(0 0 1)-oriented InP surface (P42/mnm), thickness t = 6.2 Å by HISS (remark: doubtful: it includes the strain energy of another functional's geometry) -> E_surf 0.78 J/m^2 [experimental value: InP (F-43m): surface energy = 0.86 J/m² (single crystal, (110) face, indentation bend fracture)]
Ti2MoGe6 (C222), (001) surface, 13.4 Å film by GGA-PBEsol -> WF 3.99 eV
CuSr2Sb (I4/mmm) by r2SCAN meta-GGA -> bulk modulus B 37 GPa
InAs, carbon replacing arsenic (CAs), 1 in every 16 substituted by HSE06 hybrid DFT (remark: doubtful: it includes the strain energy of another functional's geometry) -> ΔE_sub 3.83 eV
LaYSbO2 (I4mm) by OFR2 -> density of states N(E) averaged over approximately E_F ± 0.2 eV 0.160 states/eV per atom
Zn4CuSc5 (P4/mmm) by PET-MAD-S 1.6 (machine-learned potential) -> bulk modulus B 73 GPa
(1 1 0)-oriented AgCaGe2 surface (Pnma), thickness t = 9.2 Å by r2SCAN meta-GGA -> WF 4.05 eV
(1 0 1)-oriented VTi4Ge3 surface (I4/mcm), thickness t = 6.6 Å by DFT-LDA (remark: doubtful: it includes the strain energy of another functional's geometry) -> E_surf 2.23 J/m^2
Fe8Sc3Mg (R3m), neutral iron vacancy (VFe) (site 3 of 4), simulation box of 36 atoms by GGA-PBEsol -> density of states N(E) averaged over approximately E_F ± 0.4 eV 0.986 states/eV per atom, degree of spin polarisation around E_F -8.83 %, net magnetic moment of the simulation cell (spin only) 29.16 μB, highest spin moment of any atom 1.617 μB
GaTa4Te3SeS4 (R3m) by GGA-PBEsol -> formation energy from the elements -0.77 eV per atom
ZrGaSe (P4/nmm), (100) surface, 5.5 Å film by MACE-MPA-0 (machine-learned potential) -> E_surf 1.19 J/m^2
CrCuS2 (R3m) by SevenNet-l3i5 (machine-learned potential) -> formation energy from the elements -0.54 eV per atom
(0 1 0)-oriented Mn2GeO4 surface (Pbam), thickness t = 9.3 Å by HSE06 hybrid DFT (remark: not the ground state) -> IP 5.10 eV
Al2Ti (Cmmm), platinum replacing aluminum (PtAl) (site 1 of 3), 1 in every 24 substituted by r2SCAN meta-GGA -> a 3.913 Å, unit-cell parameter b 12.11 Å, c-axis length 3.966 Å, average bond length at the dopant site (12 nearest neighbors) 2.780 Å, atomic volume change ΔΩ/Ω_0 -0.347 %
Mn2As, (110) film, about 8 Å thick, with Cu for the outermost Mn by HSE06 hybrid DFT -> density of states N(E) averaged over approximately E_F ± 0.2 eV 0.210 states/eV per atom, degree of spin polarisation around E_F 37.41 %, highest spin moment of any atom 4.080 μB
Ni2Pt2Co3Fe3 (Pm) by GGA-PBEsol -> a 6.391 Å, unit-cell parameter b 2.725 Å, c-axis length 6.764 Å
AgLaCaTe3 (P21/m) by GGA-PBEsol -> bulk modulus B 40 GPa
Zn3AuMg2 (R-3m) by r2SCAN meta-GGA -> a 5.126 Å, c-axis length 13.08 Å
(0 1 0)-oriented Pt2TiZrSi2 surface (Pmc21), thickness t = 7.4 Å by r²SCAN+SOC (remark: doubtful: it includes the strain energy of another functional's geometry) -> E_surf 2.32 J/m^2
InZnZr2 (I4/mmm) by GGA-PBEsol -> C13 89.71 GPa, C33 151.6 GPa, C44 89.40 GPa, Poisson's ratio (Hill) 0.319, longitudinal sound velocity v_l (polycrystalline) 4.651 km s⁻¹, speed of sound (shear waves, polycrystal) 2.399 km s⁻¹
(1 0 1)-oriented Zn4CuHf5 surface (P4/mmm), thickness t = 9.5 Å by r2SCAN meta-GGA -> WF 4.06 eV
(1 1 0)-oriented Al3Pt2Ru2Ti surface (P4mm), thickness t = 8.7 Å by r2SCAN meta-GGA -> E_surf 1.84 J/m^2
(1 0 0)-oriented Pd2Te2SeS surface (P21), thickness t = 18.3 Å by GGA-PBEsol -> E_surf 0.35 J/m^2
Rh5Ge3 (Pbam), (100) surface, 13.5 Å film by HSE06 hybrid DFT -> computed energy band gap 0.00 eV [experimental value: bulk Rh5Ge3 (Pbam): band gap = 0 eV (a metal, no gap)]
NiIr2Mo3 (Amm2) by GGA-PBEsol -> computed energy band gap 0.00 eV
Zr4C3O (Cmmm), neutral oxygen vacancy (VO), 32-atom host supercell, chemical potentials taken from the elemental phases by HSE06 hybrid DFT (remark: doubtful: it includes the strain energy of another functional's geometry) -> formation energy 5.15 eV
Ir7SbSi10 (P1), distant dopant pair by PET-OMAD-S (machine-learned potential) (remark: doubtful: the cells may differ in a second way, such as a distortion that only some of them made, so their differences needn't come from the stated change) -> E_int of the pair (< 0 for attraction) 0.540 eV
NbO (Pm-3m) by PBEsol+DMFT -> largest local d moment surviving at long times in the paramagnet 0.126 μB, instantaneous d-shell moment (maximum over sites) 1.582 μB, m*/m_band 1.128
Ti4Sr4O11 (Pmm2) by GGA-PBEsol -> density of states N(E) averaged over approximately E_F ± 0.4 eV 0.288 states/eV per atom, degree of spin polarisation around E_F 7.24 %, highest spin moment of any atom 0.170 μB
Mo3W2Ta3P8 (Pm), neutral tungsten antisite on the tantalum site (WTa) (site 2 of 3), 32-atom host supercell, chemical potentials taken from the elemental phases by GGA-PBEsol -> formation energy 1.02 eV
alpha-WO3 (P4/nmm) by GW (G0W0 from PBEsol) -> computed energy band gap 1.24 eV [experimental value: WO3 (P21/c): band gap = 2.7 eV]
Cr3V (P4/mmm), neutral vanadium vacancy (Vac_V), simulation box of 32 atoms by r²SCAN-L -> density of states N(E) averaged over approximately E_F ± 0.4 eV 0.820 states/eV per atom